DFT results

KLu<sub>2</sub>FeSe<sub>6</sub> (R-3); HSE; electronic DOS in a window of about ±0.2 eV centered on the Fermi energy 0.254 states/eV per atom; spin polarisation near the Fermi level 68.43 %; maximum site-projected spin moment 3.868 μ_B
Al<sub>5</sub>Sn (Cmmm); AM05; electronic DOS in a window of about ±0.2 eV centered on the Fermi energy 0.425 states/eV per atom
SrCu<sub>2</sub>Sn<sub>2</sub> (C2/m), +2% [001] uniaxial strain; BLYP; electronic DOS in a window of about ±0.2 eV centered on the Fermi energy 0.438 states/eV per atom; strain energy 1.717 meV atom⁻¹; uniaxial normal stress (compression negative) 1.202 GPa
TaRuAl (I4mm); LDA; electronic DOS in a window of about ±0.2 eV centered on the Fermi energy 0.457 states/eV per atom; ⟨v<sub>F</sub>⟩ 3.175 10⁵ m/s